1. Al3GaGe2O10 (space group Pnn2): OFR2 (remark: doubtful: it includes the strain energy of another functional's geometry) alloy formation enthalpy from the Pnnm parent compounds Ga$_2$GeO$_5$ and Al$_2$GeO$_5$ 1.149 meV atom⁻¹